{"compound": "O vacancy near the amorphous SiO₂/β-Ga₂O₃(010) interface", "system": "site 2.4 Å inside β-Ga₂O₃, measured from interface 1, coordinated by 4 Ga", "method": "TASK", "remark": "one site in one model; the same calculation in HSE06 missed its lab check", "(+2/0) charge transition level above the VBM of β-Ga₂O₃ [eV]": 2.61}
{"compound": "W on Ga's site with added H near the interface of amorphous Al2O3 on β-Ga2O3(-201)", "system": "0.3 Å into β-Ga₂O₃ from interface 1", "method": "TASK", "remark": "one site in one model; a metastable level in HSE06; the passivant doesn't stay bonded at the defect; not checked against measurements", "(+3/+2) charge transition level above the VBM of β-Ga₂O₃ [eV]": 2.84, "(+2/+1) charge transition level above the VBM of β-Ga₂O₃ [eV]": 2.08}